Computed values

When Re₂Fe₇ (C2/m) is calculated with r²SCAN, the atomic volume is 12.2 Å^3/atom.

We ran r²SCAN+rVV10 on the (110) surface of Nb6Pd7Al16 (Fm-3m) and found that its surface formation energy is 1.83 J/m2.

We ran the study of a defect (r²SCAN, against HSE06's band edges, with one trapped carrier's self-interaction removed) on a hydrogen interstitial defect (Hᵢ) in Ga₄TiO₈ (C2/m) and found that its defect formation enthalpy at mid-gap EF under the growth conditions most favourable to the defect is -0.39 eV.

We ran HSE06, as a correction to r²SCAN+rVV10 on KMgAs(001) surface (P4/nmm) and found that its ionization energy I from DFT-HSE06 is 2.29 eV and its EA (HSE06) is 0.25 eV.

We ran r²SCAN on In₄TiO₈(201̄) surface (C2/m) and found that its VBM depth below vacuum is 7.54 eV.

We ran r²SCAN+U, with Dy³⁺ and U = 5 eV on KDyTe₂ (R3̄m) (U: 5, valence: 3) and found that its position of the highest occupied 4f level (r2SCAN+U) is -4.9 eV and its bottom of the unoccupied 4f states (r2SCAN+U) is 1.6 eV.

When K₄ZrS₄ (P4₂/nmc) is calculated with HSE, the calculated smallest direct band-gap energy Eg,dir is 4.32 eV.

We ran HSE on ordered BeGeAs₀.₅P₁.₅ (C2) and found that its calculated smallest direct band-gap energy Eg,dir is 1.80 eV.

We ran r²SCAN on Mg₆AgTl (P6̄m2) and found that its ΔEf is -0.07 eV per atom.

We ran r²SCAN on ZnHfN₂ (P3m1) and found that its lowest energy change on exchanging the positions of two dissimilar atoms is 1.24 eV.

When AgPtO₂ (P2/m) is calculated with r²SCANh, the calculated Eg is 1.39 eV.

We ran r²SCAN on TaPt₆Zn (P4/mmm) and found that its atomic volume is 15.2 Å^3/atom.